Simulation summary

CaNiO6Si2 clinopyroxene
functional: hybrid DFT (HSE06)
theoretical band-gap energy: 6.0 eV

BaAl2Te4 (space group P4/nbm), start: r²SCAN
functional: GW (G0W0 from r2SCAN)
theoretical band-gap energy: 3.0 eV

KAg3Cu4Al8Te16 (space group I-4)
functional: HSEsol
theoretical band-gap energy: 2.0 eV

O4Pb2Ti (space group Pnma, no. 62)
functional: hybrid DFT (HSE06)
theoretical band-gap energy: 3.5 eV

CdSe8Zn7 (space group F-43m, no. 216)
functional: hybrid DFT (HSE06)
theoretical band-gap energy: 2.3 eV

In2Mg3Se6 (space group R-3m, no. 166)
functional: r2SCANh
theoretical band-gap energy: 1.7 eV

KO8Se2Y (space group I-4, no. 82)
functional: hybrid DFT (HSE06)
theoretical band-gap energy: 5.7 eV

N4ZnZr6 (space group Cmcm, no. 63)
functional: hybrid DFT (HSE06)
theoretical band-gap energy: 0.0 eV

Al4BaSe7 (space group Pmn2_1, no. 31)
functional: hybrid DFT (HSE06)
theoretical band-gap energy: 3.4 eV

AsTeTh (space group P4/nmm, no. 129)
functional: HSE06 with spin-orbit coupling
theoretical band-gap energy: 0.0 eV

IrCuAl2 (space group Cmme)
functional: DFT (r2SCAN)
theoretical band-gap energy: 0.0 eV

2H-gallium monoarsenide
functional: hybrid DFT (HSE06)
theoretical band-gap energy: 1.4 eV
experimental value: GaAs (zincblende, F-43m): band gap = 1.43 eV